Calculated properties

| Formula | Symmetry | System | Theory | Remark | Result |
|---|---|---|---|---|---|
| tetragonal Y5Bi4Se | #87 | - | DFT (PBEsol) | - | DOS near EF (about ±0.2 eV) 0.247 states/eV per atom |
| ScHCl | R-3m | sheet, 2 layers | HSE06+D3(BJ) | doubtful | E_vac − EF 3.4 eV |